crystal, space group, theory, remark, directionally averaged hole effective mass (harmonic mean) [m0]
CuLaO₃, Ama2, DFT (PBEsol), doubtful: two programs disagree under PBEsol, 2.816
SrAs2S6, P-31m, HSE12, -, 0.608